DFT results

TaSi2C3 [Cmc21], (010) surface, 8.5 Å film | HSE12s | E<sub>vac</sub> − E<sub>F</sub> 4.33 eV
2H-barium nickelate(11-20), 5.6 Å film | MACE-MPA-0+D3(BJ) (machine-learned potential) | surface energy per unit area 1.20 J/m²
Li2ZrO3 [Cmmm], (100) surface, 8.4 Å film | HSE | surface energy per unit area 0.86 J/m²
PtSi<sub>2</sub>Y<sub>3</sub>Zn<sub>3</sub>(10-10) [P-62m], 17.6 Å film | r²SCAN | surface energy per unit area 1.45 J/m²
Pt<sub>2</sub>Rh<sub>2</sub>Ti<sub>3</sub>(001) [C2/m], 6.3 Å film | GGA-PBEsol | electronic density of states near the Fermi level (within about 0.2 eV) 0.804 states/eV per atom
AuPt<sub>2</sub>(100) [I4/mmm], 7.0 Å film | GGA-PBEsol | electronic density of states near the Fermi level (within about 0.2 eV) 1.183 states/eV per atom
B<sub>4</sub>La<sub>2</sub>MnTi<sub>3</sub> [C222] | GGA-PBEsol | density 5.548 g/cm³ | mean nearest-neighbour (NN) spacing 2.330 Å | cell parameter a 5.288 Å | b-axis lattice constant 11.02 Å | c 5.339 Å | Mn–neighbour distance averaged over the 4 closest atoms 2.105 Å
AgO<sub>8</sub>P<sub>3</sub>(110) [C2/m], 4.1 Å film | r²SCAN | surface energy per unit area 0.35 J/m²